Ni_Al at the Σ5 (210)[001] STGB in L1₂ Al₃Sc, areal solute density 1/1.12 nm⁻²
functional: RPBE
remark: not checked against measurements
lowest segregation energy, referenced to a substitutional site in bulk Al₃Sc (negative values favour segregation): -0.81 eV